Computed values

When a C atom (in C2H4; bonded to 2 H and C, and to 2 Ru of the surface; one of 2 alike) of the adsorbed product of the step Et* → CH2=CH2* + H* (earlier: Et is adsorbed alone) on pristine Ru(0001) (at a coverage of 0.99/nm²) is calculated with RPBE ΔSCF on r²SCAN+rVV10 geometries (remark: not checked against measurements; the product may have lower forms), the C 1s CLS (reference: C bonded to 3 H and C in C₂H₆ gas, adsorbate-free surface WF added) is -1.50 eV.

When a C atom (in a molecule with no bond to the surface; bonded to 2 H and 2 C; C-C 1.52 Å) of intact adsorbed butanal on α-cristobalite SiO₂(101) slab with single (Q3) silanols at a coverage of 4.9 nm⁻² (at a coverage of 0.61/nm²) is calculated with r²SCAN ΔSCF on r²SCAN+rVV10 geometries (remark: not checked against measurements; at best metastable, as a reacted form is lower), the core-level C 1s binding-energy shift (relative to C bonded to 2 H and 2 C in gaseous butanal, 1.52 and 1.52 Å from its heavy neighbours) is -0.10 eV, the initial-state part of the C 1s shift (relative to C bonded to 2 H and 2 C in gaseous butanal, 1.52 and 1.52 Å from its heavy neighbours) is 0.65 eV and the final-state (screening) part of the C 1s shift (relative to C bonded to 2 H and 2 C in gaseous butanal, 1.52 and 1.52 Å from its heavy neighbours) is -0.75 eV.